Simulation summary

MoO3-II (P21/m), -1.5% uniaxial strain along [001]
functional: r²SCAN+rVV10
maximum distance from O to its first-shell neighbors: 1.940 Å
avg. transverse strain εT: 0.172 %

ordered Hg0.4Zn0.6S0.8Se0.2 (R3m, #160)
functional: PBEsol
E_form: -0.52 eV per atom

TiMoGe4 (F222, #22)
functional: PET-OMAD-S (machine-learned potential)
average volume per atom: 15.1 Å3/atom

PtNiGe2Si2 (R-3m), -1.2% uniaxial strain along [0001]
functional: HISS
average volume per atom: 15.3 Å3/atom

CrMoRu (Imma)
functional: r2SCAN
average distance between Mo and its 6 nearest neighbours: 2.463 Å

CaZn4Se4Te (Imm2, #44), +1.5% shear strain between [100] and [010]
functional: r2SCAN
computed lowest direct band-gap energy E_dir: 1.557 eV

Zr2AgAl (Pmm2), on the lattice of Zr2AgIn
functional: r2SCAN
D(E) averaged from about 0.2 eV below to about 0.2 eV above EF: 0.682 states/eV per atom
Fermi velocity averaged over the Fermi surface: 3.277 10⁵ m/s
unscreened plasma energy averaged over polarisation directions: 3.437 eV
ρ0λ averaged over transport directions: 16.38 10⁻¹⁶ Ω m²

Y3PdZn2 (P-3m1, #164)
functional: HSE06
D(E) averaged from about 0.2 eV below to about 0.2 eV above EF: 0.466 states/eV per atom
Voigt–Reuss–Hill shear modulus: 34.20 GPa
VRH-averaged elastic modulus E: 88.29 GPa
elastic tensor component C11: 118.9 GPa
elastic tensor component C12: 50.95 GPa
elastic tensor component C13: 43.15 GPa

Zn3CdO8 (R-3)
functional: PBEsol
average volume per atom: 10.2 Å3/atom

Ni3PtN (Pm-3m)
functional: MACE-MPA-0 (machine-learned potential)
average volume per atom: 10.9 Å3/atom

TaVIr6Al4 (I4/mmm, #139), -1.2% uniaxial strain along [001]
functional: SevenNet-0 (machine-learned potential)
strain energy per atom: 0.507 meV atom⁻¹
uniaxial stress σ (positive in tension): -0.921 GPa

Ga2AlBN4 (P-42m, #111), +1.5% shear strain between [100] and [001]
functional: HSE06
computed lowest direct band-gap energy E_dir: 4.263 eV

Nb2PdC (R-3m, #166)
functional: r2SCAN
computed energy gap: 0.00 eV

BaMgBiF (P4/nmm, #129), -1% biaxial strain in the (001) plane
functional: r2SCAN
(001) out-of-plane strain: 1.192 %

Zr3Pt3Ge2C (I-4m2, #119)
functional: PBEsol
bulk modulus B0: 161 GPa

CoPt8 (I4/mmm, #139), at 10 GPa
functional: PET-OMat-S (machine-learned potential)
remark: without LO-TO splitting
highest phonon wavenumber at q = 0 (without LO–TO splitting): 190 cm⁻¹

Ag2CuSn (Pmmm, #47)
functional: HSE06
remark: doubtful: it relaxed to a cell whose proportions differ from the given one's by over 8%
D(E) averaged from about 0.2 eV below to about 0.2 eV above EF: 0.249 states/eV per atom
Fermi velocity averaged over the Fermi surface: 12.98 10⁵ m/s

TiGeO4 (Cmmm, #65), at 15 GPa
functional: PBEsol
remark: without LO-TO splitting
highest phonon wavenumber at q = 0 (without LO–TO splitting): 872 cm⁻¹

MgY3N (Pm-3m, #221), -1.5% biaxial strain in the (001) plane
functional: LDA (VWN)
computed energy gap: 0.00 eV

Ni5Al3 (Cmmm, #65), +3% biaxial strain in the (010) plane
functional: r2SCAN
D(E) averaged from about 0.2 eV below to about 0.2 eV above EF: 0.445 states/eV per atom
strain energy per atom: 14.25 meV atom⁻¹
average in-plane stress (tensile positive): 6.086 GPa

ordered Sc1.5In0.5YN3 (P3m1, #156)
functional: r2SCAN
frequency of the lowest Γ-point optical mode (negative values denote imaginary frequencies): 81.61 cm⁻¹
lattice thermal conductivity at 300 K, averaged over x, y and z: 9.309 W/(m K)
basal-plane (⊥ c) lattice thermal conductivity at T = 300 K: 10.47 W/(m K)
isotopically pure lattice thermal conductivity κ_pure at 300 K, averaged over x, y and z: 9.313 W/(m K)

ordered Lu2S2Te0.5Se0.5 (C2/m, #12)
functional: rev-vdW-DF2
E_form: -2.01 eV per atom

RaCu2Cl6 (Immm, #71), on the lattice of RaAg2Cl6
functional: PBEsol
frequency of the lowest Γ-point optical mode (negative values denote imaginary frequencies): -73.26 cm⁻¹

InGa2AsSb2 (P3m1, #156)
functional: LDA
E_form: -0.10 eV per atom